Computed values

Compound & Space group & System & Functional & Remark & Result \\
\hline
Cd4Hg2S3TeSe2 & Cm & -1.2% biaxial strain in the (001) plane & DFT-r2SCAN & - & energy relative to the unstrained cell 2.096 meV/atom; mean in-plane stress, positive in tension -1.001 GPa \\
tetragonal Ga$_{2}$AlP$_{3}$ & I-4m2, no. 119 & +0.75% (001) biaxial strain & PET-OMat-S (machine-learned potential) & - & energy relative to the unstrained cell 0.929 meV/atom; mean in-plane stress, positive in tension 0.942 GPa \\
zinc-blende AlAs & F-43m, no. 216 & +1% (111) biaxial strain & DFT-PBEsol & - & energy relative to the unstrained cell 2.183 meV/atom; mean in-plane stress, positive in tension 1.534 GPa \\
trigonal Ge$_{5}$SnS$_{5}$Te & P3m1, no. 156 & -3.6% (0001) biaxial strain & r²SCAN+rVV10 & doubtful: it relaxed to a cell whose proportions differ from the given one's by over 8% & energy relative to the unstrained cell 3.532 meV/atom; mean in-plane stress, positive in tension -1.241 GPa \\
orthorhombic NbAu$_{5}$ & Cmmm, no. 65 & -2.4% strain along [001], no Poisson relaxation & MACE-MPA-0 (machine-learned potential) & doubtful: it relaxed to a cell whose proportions differ from the given one's by over 8% & energy relative to the unstrained cell 5.992 meV/atom; uniaxial stress, positive in tension -4.564 GPa \\
rhombohedral WS$_{2}$ & - & +2.4% shear, axes [11-20] and [1-100] & r²SCAN+D3(BJ) & - & energy relative to the unstrained cell 3.197 meV/atom; shear stress 2.375 GPa \\
B4 ZnO & - & +1.6% (10-10) biaxial strain & PET-MAD-S 1.6 (machine-learned potential) & - & energy relative to the unstrained cell 3.654 meV/atom; mean in-plane stress, positive in tension 3.072 GPa \\
orthorhombic Au$_{5}$Ag & Cmmm, no. 65 & +0.5% uniaxial strain parallel to [010] & PET-OMAD-S (machine-learned potential) & - & energy relative to the unstrained cell 0.069 meV/atom; uniaxial stress, positive in tension 0.257 GPa \\
chalcopyrite ZnGeP$_{2}$ & - & -1% (001) biaxial strain & DFT-PBEsol & - & energy relative to the unstrained cell 1.689 meV/atom; mean in-plane stress, positive in tension -1.392 GPa \\
pseudowollastonite-type SrSiO$_{3}$ & - & +0.8% (100) biaxial strain & DFT-r2SCAN & - & energy relative to the unstrained cell 0.941 meV/atom; mean in-plane stress, positive in tension 1.248 GPa \\
monoclinic Ba$_{2}$BiTaO$_{6}$ & - & (100) in-plane biaxial strain of +3%, no out-of-plane cell relaxation & DFT-r2SCAN & - & energy relative to the unstrained cell 27.40 meV/atom; mean in-plane stress, positive in tension 8.555 GPa \\
Zr2S & P63/mmc & -0.75% uniaxial strain along [0001] & PET-OMAD-S (machine-learned potential) & - & energy relative to the unstrained cell 0.552 meV/atom; uniaxial stress, positive in tension -1.165 GPa \\
BiSeO & I4/mmm & +2% uniaxial strain along [001] & PET-OMat-S (machine-learned potential) & - & energy relative to the unstrained cell 2.340 meV/atom; uniaxial stress, positive in tension 1.760 GPa \\
monoclinic Na$_{2}$LaBiS$_{4}$ & P2/m, no. 10 & +1.5% strain along [100], no Poisson relaxation & DFT-r2SCAN & - & energy relative to the unstrained cell 1.017 meV/atom; uniaxial stress, positive in tension 0.859 GPa \\
rhombohedral KNbO$_{3}$ & - & -2% (0001) biaxial strain & DFT-PBEsol & - & energy relative to the unstrained cell 9.778 meV/atom; mean in-plane stress, positive in tension -6.289 GPa \\
Cd5Hg2S6Se & Imm2 & +2% uniaxial strain along [100], other dimensions held & PET-OMat-S (machine-learned potential) & - & energy relative to the unstrained cell 2.615 meV/atom; uniaxial stress, positive in tension 1.531 GPa \\